Simulation summary

Co1 Ge2 Mn1 (space group P63/mmc)
functional: DFT-r2SCAN
total magnetic moment per atom: 0.00 μ_B/atom

Al2 Ge1 Sb2 (space group P-42m)
functional: r²SCAN+rVV10
calculated energy band gap: 0.22 eV

Bi4 Cr2 Sn1 (space group P3m1)
functional: r²SCAN+rVV10
calculated energy band gap: 0.00 eV

Cu2SiO5 (space group P-1)
functional: DFT-r2SCAN
cell volume per atom: 13.1 Å³/atom

Ag2 Cr1 Ni1 (space group P4mm)
functional: DFT-r2SCAN
remark: the magnetic order is undecided
total magnetic moment per atom: 0.15 μ_B/atom

Bi2 Ru2 Si1 Sr1 (space group Cm)
functional: DFT-r2SCAN
formation energy from the elements: -0.50 eV/atom

Ga1 Ni1 O3 (space group R3c)
functional: r²SCAN+U
total magnetic moment per atom: 0.20 μ_B/atom

Al1 C1 Mo1 Y1 (space group C2/m)
functional: DFT-r2SCAN
formation energy from the elements: -0.36 eV/atom

CuAl2-type Mn2B
functional: DFT-r2SCAN
G-modulus: 174.6 GPa
modulus of elasticity: 413 GPa

CaB4 (space group P4/mbm)
functional: DFT-r2SCAN
formation energy from the elements: -0.47 eV/atom

Mg1 O5 Si1 Te1 (space group P-1)
functional: r²SCAN+rVV10
cell volume per atom: 12.9 Å³/atom

Ge1 Nb2 V3 (space group R-3m), (02-21) surface plane
functional: DFT-PBEsol
surface energy per unit area: 2.63 J/m^2

Mn2 Pt1 Rh1 (space group I4/mmm), (213) surface plane
functional: DFT-r2SCAN
work function Φ: 4.36 eV

Au2 Ba1 Cu2 Ni2 Sn2 Zn1 (space group Cm)
functional: the learned potential PET-OMATPES, at its own relaxed structure and not DFT's
MLIP-relaxed volume: 19.11 Å³/atom
MLIP formation energy (MLIP-relaxed structures): -0.350 eV/atom
machine-learned force field energy above the hull of competing phases at MLFF-optimised geometries: 48 meV atom⁻¹

N4 Nb2 Ni1 (space group P1)
functional: DFT-r2SCAN
formation energy from the elements: -0.64 eV/atom

ordered GeSe0.75S0.25 (space group Pmn21)
functional: r²SCANh
formation energy from the elements: -0.14 eV/atom

B1 F6 P1 (space group P1)
functional: r²SCAN+rVV10
calculated lowest direct bandgap: 3.55 eV

Au1 O6 Sb1 Zn2 (space group Pmna)
functional: r²SCAN+rVV10
calculated energy band gap: 1.73 eV

Si1 Ta4 (space group P4/mcc)
functional: DFT-r2SCAN
formation energy from the elements: -0.05 eV/atom

O4 Rh1 V1 (space group P43)
functional: DFT-HSE06
HSE06 bulk modulus: 137 GPa
HSE06 shear modulus G: 64 GPa
E (HSE06): 167 GPa

Cu1 Ni1 O4 Pt1 (space group P4122)
functional: r²SCAN+U
remark: the magnetic order is undecided
maximum on-site magnetic moment: 1.62 μ_B
saturation magnetisation μ_0M_s: 0.16 T
unsigned degree of spin polarisation at E_F: 100 %

Mg1 O6 Os2 (space group C2/m)
functional: DFT-HSE06
calculated lowest direct bandgap: 1.73 eV

Ni1 Pt1 Si2 (space group P21/m)
functional: DFT-r2SCAN
total magnetic moment per atom: 0.00 μ_B/atom

Ac2 Mn1 Ni1 O6 (space group R-3), transition: Curie
functional: r²SCAN+U linear response
spin-wave bandwidth (linear response): 265 meV

ScCr6IrTe12 (space group P-31m)
functional: DFT-r2SCAN
total magnetic moment per atom: 0.92 μ_B/atom

SiB5C (space group Cm), (010) surface
functional: DFT-r2SCAN
VBM depth below vacuum: 5.54 eV

orthorhombic Cu3Ge
functional: DFT-r2SCAN
formation energy from the elements: 0.01 eV/atom

Mn3 O4 Sr1 (space group I-42m)
functional: r²SCAN+U
remark: the magnetic order is undecided
total magnetic moment per atom: 0.00 μ_B/atom

Ge3 Re4 (space group I-43d)
functional: DFT-r2SCAN
total magnetic moment per atom: 0.00 μ_B/atom

F6 Hg2 Pb1 (space group Cmce)
functional: DFT-r2SCAN
mass per unit volume: 8.68 g cm⁻³
energy of cohesion: 2.90 eV/atom

B1 N3 Zn3 (space group P-6)
functional: DFT-r2SCAN
mass per unit volume: 4.58 g cm⁻³
ΔE vs. competing phases: 211 meV atom⁻¹
energy of cohesion: 3.77 eV/atom

Si1 Zr6 (space group Pbcm)
functional: DFT-r2SCAN
total magnetic moment per atom: 0.00 μ_B/atom